* Ru(acac)3 adsorbed on Ru(0001) precovered with 12.6 Si per nm², 1.59 nm² cell, acac: acetylacetonate: rev-vdW-DF2 (remark: the surface itself rearranges; an adsorbed state may be short-lived; the layer has a lower arrangement that the search missed; the search may have missed a lower arrangement of the layer) net adsorbate charge (Bader partitioning of the electron density) 0.06 e, ΔΦ (after minus before adsorption) -0.90 eV, upper end of the adsorbate's harmonic vibrational spectrum 3107 cm⁻¹
* pristine W(110), reaction [CH2O]* + Ru(EtCp)2 → EtCp* + [CH2O]Ru(EtCp)* (Ru(EtCp)2 = bis(ethylcyclopentadienyl)ruthenium) at a full inhibitor layer of trimethoxy(propyl)silane (bound by Si(nPr)(OMe)3 → SiC5H13O2* + CH2O* + ½ H2; 2.0 per nm²), cell footprint 1.48 nm², gas pressure set to 10 Pa: transition-state theory on r2SCAN+rVV10 (remark: not checked against measurements; from a constrained structure, not a true saddle; the final products' energy is unknown; with estimated vibrations) log10 of the net rate per site in s⁻¹ at 150 °C, for this reaction in the absence of competing ones -55.5, log10 of the net rate per site in s⁻¹ at 250 °C, for this reaction in the absence of competing ones -45.2, log10 of the net rate per site in s⁻¹ at 350 °C, for this reaction in the absence of competing ones -38.2